Cu [Fm-3m, #225], Br adatom on the (111) surface, unreconstructed, with the A step (close-packed, with a square microfacet), on the vicinal (557) surface with terraces 12.4 Å wide, one Br per 7.6 Å of step, with Br at the step, in an hcp hollow, bonded to 2 Cu of the step's edge and 1 Cu of the terrace by GGA-PBEsol (remark: converged only to about 0.04 eV) -> change in the work function from the clean surface's 0.12 eV
Co [Fm-3m, #225], solute element Al at the (111)-oriented free surface, unreconstructed, with the B step (close-packed, with a triangular microfacet), on the vicinal (332) surface with terraces 11.3 Å wide, one Al per 7.3 Å of step, with Al as an adatom on the terrace, in an fcc hollow by GGA-PBEsol (remark: converged only to about 0.04 eV) -> change in the work function from the clean surface's -0.46 eV